When an O atom (bonded to 4 Zn; 2.96 Å from the defect) at an O vacancy holding one H (charge -1; as H on metal; the missing O was bonded to 2 Ga and 2 Zn; nearest metals Zn at 1.8 Å, Zn at 2.2 Å, Ga at 2.7 Å, Ga at 3.1 Å and Ga at 3.4 Å) in amorphous mixed oxide of indium, gallium and zinc in the atomic proportions 1:3:6 is calculated with LAK on r²SCAN geometries (remark: such values missed their lab check; a learned potential made the glass; it may ionize in a larger cell; metals trap two of the electrons, and in HSE06 such forms are almost never as stable as charge +1; the sign means little, as η is near 1), the ¹⁷O NMR quadrupolar coupling parameter C_Q is -1.30 MHz.

When an O atom (bonded to 1 In and 3 Zn; 3.63 Å from the defect) at interstitial H (charge +1; as a hydroxyl; nearest metals Zn at 2.4 Å, Zn at 2.5 Å, In at 2.6 Å, In at 2.9 Å and Zn at 2.9 Å) in amorphous In-Zn-O with In:Zn = 1:3 is calculated with HSE06 on r²SCAN geometries (remark: such values missed their lab check; a learned potential made the glass; includes a lasting rearrangement of the glass; the sign means little, as η is near 1), the ¹⁷O NMR quadrupolar coupling parameter C_Q is 3.50 MHz.

We ran r2SCAN on an O atom (bonded to 4 In; to 3 In without the defect; 3.18 Å from the defect) at an O vacancy (charge 0; the missing O was bonded to 1 In and 2 Ga; nearest metals Ga at 1.5 Å, Ga at 1.7 Å, In at 2.3 Å, In at 3.5 Å and In at 3.6 Å) in amorphous In-Ga-O with In:Ga = 1:1 (remark: such values missed their lab check; a learned potential made the glass) and found that its ¹⁷O NMR quadrupolar coupling parameter C_Q is 4.11 MHz and its EFG asymmetry parameter η is 0.34.

When an O atom (bonded to 3 Ga; 2.65 Å from the defect) at an O vacancy with one H 2.6 Å away (charge -1; as H on metal; the missing O was bonded to 4 Ga; the metals nearest to the vacant site are Ga at 1.5 Å, Ga at 1.8 Å, Ga at 2.3 Å, Ga at 2.3 Å and Ga at 3.3 Å) in am-Ga₂O₃ is calculated with r2SCAN (remark: such values missed their lab check; a learned potential made the glass; metals trap two of the electrons), the ¹⁷O NMR quadrupolar coupling parameter C_Q is -3.88 MHz and the EFG asymmetry parameter η is 0.72.

We ran r2SCAN on an O atom (bonded to 2 Ga and 1 Zn; 3.84 Å from the defect) at an O vacancy holding one H (charge +1; as H on metal; the missing O was bonded to 1 In and 2 Ga; nearest metals Ga at 1.8 Å, Ga at 1.9 Å, In at 2.4 Å, Ga at 3.2 Å and Ga at 3.5 Å) in amorphous mixed oxide of indium, gallium and zinc in the atomic proportions 1:4:1 (remark: such values missed their lab check; a learned potential made the glass) and found that its ¹⁷O NMR quadrupolar coupling parameter C_Q is 5.15 MHz and its EFG asymmetry parameter η is 0.78.

We ran HSE06 on r²SCAN geometries on an O atom (bonded to 1 Ga and 3 Zn; 2.43 Å from the defect) at an O vacancy holding one H (charge -1; as H on metal; the missing O was bonded to 1 Ga and 3 Zn; nearest metals Ga at 1.6 Å, Zn at 1.7 Å, Zn at 2.1 Å, Zn at 2.2 Å and Zn at 3.0 Å) in amorphous Ga-Zn-O with Ga:Zn = 1:5 (remark: such values missed their lab check; a learned potential made the glass; it may ionize in a larger cell; metals trap two of the electrons, and in HSE06 such forms are almost never as stable as charge +1) and found that its ¹⁷O NMR quadrupolar coupling parameter C_Q is -3.41 MHz.

We ran HSE06 on r²SCAN geometries on an O atom (bonded to 2 In and 1 Ga; 2.90 Å from the defect) at interstitial H (charge -1; as a hydroxyl; nearest metals Zn at 2.4 Å, Zn at 2.5 Å, In at 2.7 Å, In at 2.9 Å and In at 3.0 Å) in amorphous mixed oxide of indium, gallium and zinc in the atomic proportions 2:1:2 (remark: such values missed their lab check; a learned potential made the glass; it may ionize in a larger cell; metals trap two of the electrons, and in HSE06 such forms are almost never as stable as charge +1; includes a lasting rearrangement of the glass) and found that its ¹⁷O NMR quadrupolar coupling parameter C_Q is 6.25 MHz.

When an O atom (bonded to 3 Ga at 1.81 to 1.89 Å) in amorphous In-Ga-O with In:Ga = 1:5 (non-defective cell, melt-quench realization 8) is calculated with HSE06 on r²SCAN geometries (remark: such values missed their lab check; a learned potential made the glass), the ¹⁷O NMR quadrupolar coupling parameter C_Q is 5.09 MHz.

When an O atom (bonded to 2 Ga and 1 Zn; 2.96 Å from the defect) at an O vacancy holding two H (charge 0; as two H on metals; the missing O was bonded to 2 Ga and 1 Zn; nearest metals Ga at 1.8 Å, Zn at 2.0 Å, Zn at 3.0 Å, Zn at 3.1 Å and Ga at 3.2 Å) in amorphous Ga-Zn oxide (Ga:Zn = 1:1) is calculated with LAK on r²SCAN geometries (remark: such values missed their lab check; a learned potential made the glass; includes a lasting rearrangement of the glass; the sign means little, as η is near 1), the ¹⁷O NMR quadrupolar coupling parameter C_Q is 3.71 MHz.

We ran HSE06 on r²SCAN geometries on an O atom (bonded to 1 In and 2 Ga; to 2 In and 2 Ga without the defect; 2.13 Å from the defect) at an O vacancy (charge 0; the missing O was bonded to 1 In and 2 Ga; nearest metals In at 1.6 Å, Ga at 1.7 Å, Ga at 2.4 Å, Ga at 3.2 Å and Ga at 3.7 Å) in amorphous In-Ga-O with In:Ga = 1:2 (remark: such values missed their lab check; a learned potential made the glass) and found that its ¹⁷O NMR quadrupolar coupling parameter C_Q is 6.33 MHz.

When an O atom (bonded to 2 Ga and 1 Zn at 1.82 to 1.98 Å) in amorphous mixed oxide of indium, gallium and zinc in the atomic proportions 3:2:1 (non-defective cell, melt-quench realization 6) is calculated with HSE06 on r²SCAN geometries (remark: such values missed their lab check; a learned potential made the glass), the ¹⁷O NMR quadrupolar coupling parameter C_Q is 5.23 MHz.

When an O atom (bonded to 1 In and 2 Ga; 3.86 Å from the defect) at interstitial H (charge -1; as H on metal; nearest metals In at 1.8 Å, In at 1.8 Å, Ga at 3.0 Å, Ga at 3.1 Å and In at 3.3 Å) in amorphous In-Ga-O with In:Ga = 2:1 is calculated with HSE06 on r²SCAN geometries (remark: such values missed their lab check; a learned potential made the glass; usually not the lowest form at this charge), the ¹⁷O NMR quadrupolar coupling parameter C_Q is 3.19 MHz.

When an O atom (bonded to 1 In and 2 Ga; 2.95 Å from the defect) at two interstitial H from a split H2 (charge 0; as one H on metal and a hydroxyl; the metals nearest to either H are Zn at 1.6 Å, Zn at 2.5 Å, In at 2.6 Å, In at 2.6 Å and In at 2.8 Å) in amorphous mixed oxide of indium, gallium and zinc in the atomic proportions 1:1:2 is calculated with HSE06 on r²SCAN geometries (remark: such values missed their lab check; a learned potential made the glass), the ¹⁷O NMR quadrupolar coupling parameter C_Q is 4.77 MHz.

We ran r2SCAN on an O atom (bonded to 4 Zn at 1.94 to 2.01 Å) in amorphous In-Zn-O with In:Zn = 2:1 (non-defective cell, melt-quench realization 3) (remark: such values missed their lab check; a learned potential made the glass) and found that its ¹⁷O NMR quadrupolar coupling parameter C_Q is -2.07 MHz and its EFG asymmetry parameter η is 0.79.

When an O atom (bonded to 2 Ga and 1 Zn at 1.85 to 1.96 Å) in amorphous Ga-Zn-O with Ga:Zn = 2:1 (non-defective cell, melt-quench realization 7) is calculated with HSE06 on r²SCAN geometries (remark: such values missed their lab check; a learned potential made the glass), the ¹⁷O NMR quadrupolar coupling parameter C_Q is 6.03 MHz.

When an O atom (bonded to 4 In; 3.37 Å from the defect) at an O vacancy holding two H (charge +2; as one H on metal and a hydroxyl; the missing O was bonded to 2 In and 1 Zn; nearest metals Zn at 1.9 Å, In at 2.3 Å, In at 2.5 Å, Zn at 2.7 Å and In at 3.4 Å) in amorphous In-Zn-O with In:Zn = 5:1 is calculated with HSE06 on r²SCAN geometries (remark: such values missed their lab check; a learned potential made the glass), the ¹⁷O NMR quadrupolar coupling parameter C_Q is -3.88 MHz.

We ran HSE06 on r²SCAN geometries on an O atom (bonded to 1 In and 2 Ga; 3.23 Å from the defect) at an O vacancy (charge +2; the missing O was bonded to 1 In and 2 Ga; nearest metals Ga at 2.0 Å, In at 2.4 Å, Ga at 3.0 Å, Ga at 3.1 Å and Ga at 3.2 Å) in amorphous mixed oxide of indium, gallium and zinc in the atomic proportions 1:2:1 (remark: such values missed their lab check; a learned potential made the glass) and found that its ¹⁷O NMR quadrupolar coupling parameter C_Q is 4.41 MHz.

When an O atom (bonded to 3 In; to 4 In without the defect; 2.84 Å from the defect) at an O vacancy with one H 3.8 Å away (charge -1; as H on metal; the missing O was bonded to 3 In; the metals nearest to the vacant site are In at 1.8 Å, In at 1.9 Å, In at 2.2 Å, In at 3.5 Å and In at 3.5 Å) in am-In₂O₃ is calculated with HSE06 on r²SCAN geometries (remark: such values missed their lab check; a learned potential made the glass; it may ionize in a larger cell; metals trap two of the electrons, and in HSE06 such forms are almost never as stable as charge +1), the ¹⁷O NMR quadrupolar coupling parameter C_Q is 5.23 MHz.

We ran LAK on r²SCAN geometries on an O atom (bonded to 4 Zn; 3.39 Å from the defect) at an O vacancy holding one H (charge -1; as H on metal; the missing O was bonded to 1 In, 1 Ga and 2 Zn; nearest metals Ga at 1.5 Å, Zn at 1.9 Å, In at 2.0 Å, Zn at 2.7 Å and Zn at 2.8 Å) in amorphous In-Ga-Zn oxide (In:Ga:Zn = 5:1:6) (remark: such values missed their lab check; a learned potential made the glass; it may ionize in a larger cell; metals trap two of the electrons, and in HSE06 such forms are almost never as stable as charge +1; the sign means little, as η is near 1) and found that its ¹⁷O NMR quadrupolar coupling parameter C_Q is -2.14 MHz.

When an O atom (bonded to 2 Ga and 1 Zn at 1.82 to 1.97 Å) in amorphous In-Ga-Zn oxide (In:Ga:Zn = 2:1:3) (defect-free, quenched sample 6) is calculated with r2SCAN (remark: such values missed their lab check; a learned potential made the glass), the ¹⁷O NMR quadrupolar coupling parameter C_Q is 5.30 MHz and the EFG asymmetry parameter η is 0.43.

When an O atom (bonded to 3 In and 1 Zn at 2.08 to 2.30 Å) in amorphous mixed oxide of indium, gallium and zinc in the atomic proportions 4:1:1 (non-defective cell, melt-quench realization 5) is calculated with HSE06 on r²SCAN geometries (remark: such values missed their lab check; a learned potential made the glass), the ¹⁷O NMR quadrupolar coupling parameter C_Q is 1.71 MHz.

We ran HSE06 on r²SCAN geometries on an O atom (bonded to 1 In, 1 Ga and 1 Zn; 2.85 Å from the defect) at interstitial H (charge -1; as a hydroxyl; nearest metals Ga at 2.5 Å, In at 2.7 Å, In at 2.9 Å, In at 2.9 Å and In at 2.9 Å) in amorphous mixed oxide of indium, gallium and zinc in the atomic proportions 10:1:1 (remark: such values missed their lab check; a learned potential made the glass; metals trap two of the electrons, and in HSE06 such forms are almost never as stable as charge +1; the sign means little, as η is near 1) and found that its ¹⁷O NMR quadrupolar coupling parameter C_Q is -4.36 MHz.

When an O atom (bonded to 4 In; 3.98 Å from the defect) at an O vacancy (charge 0; the missing O was bonded to 2 In and 2 Zn; nearest metals Zn at 1.6 Å, Zn at 1.8 Å, In at 1.8 Å, In at 2.5 Å and Zn at 3.7 Å) in amorphous mixed oxide of indium, gallium and zinc in the atomic proportions 3:1:1 is calculated with LAK on r²SCAN geometries (remark: such values missed their lab check; a learned potential made the glass), the ¹⁷O NMR quadrupolar coupling parameter C_Q is 2.45 MHz.

We ran HSE06 on r²SCAN geometries on an O atom (of a hydroxyl; neighbours Ga at 1.97 Å (which has 4 O), In at 2.34 Å (5 O), In at 2.64 Å (6 O); H at 0.986 Å; 0.99 Å from the defect) at an O vacancy holding two H (charge +2; as one H on metal and a hydroxyl; the missing O was bonded to 2 In and 2 Ga; nearest metals Ga at 1.8 Å, In at 2.4 Å, Ga at 2.4 Å, In at 2.4 Å and Ga at 3.4 Å) in amorphous In-Ga oxide (In:Ga = 3:1) (remark: such values missed their lab check; a learned potential made the glass; the sign means little, as η is near 1) and found that its ¹⁷O NMR quadrupolar coupling parameter C_Q is 5.23 MHz and its EFG asymmetry parameter η is 0.94.